Measurements on CoAl (Pm-3m) find a Young's modulus of 300 GPa (B2, 250 K). PBEsol gives B2 CoAl (Pm-3m) an average DOS within approximately ±0.2 eV of the Fermi level of 0.406 states/eV per atom, an average Fermi velocity of 2.955 10⁵ m/s, an isotropic shear modulus μ (Hill approximation) of 118.7 GPa, an E_VRH of 295.8 GPa, an elastic stiffness coefficient c11 of 303.3 GPa and an elastic stiffness coefficient c12 of 139.5 GPa.
PBEsol predicts that HfCuGe (I4/mmm, no. 139) has an average DOS within approximately ±0.2 eV of the Fermi level of 0.272 states/eV per atom.